Computed values

PBE run on C2ISc3 (space group P-3m1) finished: calculated minimum direct band gap = 0.638 eV
r²SCAN+D3(BJ) run on C8NbTa7 (space group C2/m), under biaxial strain of +2% in the (001) plane finished: electronic density of states near the Fermi level (within about 0.4 eV) = 0.321 states/eV per atom
PBEsol run on LaNbO4 (space group I41/a), +2% biaxial strain in the (001) plane, other dimensions held (remark: doubtful: the k-points may have missed a band edge, or a crossing of bands) finished: electron effective mass m* = 2.76 m0
LAK run on S3SeTeZn5 (space group Imm2) finished: electron effective mass m* = 0.18 m0
PBE+D3(BJ) run on Ca2CdSb (space group Amm2), fixed Ca2GaSb cell finished: electronic density of states near the Fermi level (within about 0.2 eV) = 0.269 states/eV per atom, avg. Fermi velocity vF = 4.674 10⁵ m/s
B3LYP run on cadmium telluride, under biaxial strain of -2.4% in the (001) plane finished: calculated minimum direct band gap = 1.525 eV; vs experimental value: unstrained CdTe (F-43m): band gap 1.56 eV (0 K)
WC run on GaPt2Sb (space group Pmn2_1), under biaxial strain of +1.2% in the (001) plane finished: average volume per atom = 18.1 Å3/atom
PBE run on C8Cr3MnV2 (space group Pmm2) finished: highest spin magnetic moment among all atomic sites = 2.520 Bohr magnetons